DFT results

With rev-vdW-DF2//r2SCAN+rVV10, we obtain for Hf(NEt2)4 adsorbed on amorphous SiO2 with 2.1 OSiMe3 and 2.1 OH per nm² (coverage 0.69 per nm², intact) (remark: not checked against measurements; one small patch, and a learned potential made the glass; the surface is metastable, as it has a lower form) an adsorbate binding energy Eb (more negative = stronger binding) of -0.83 eV.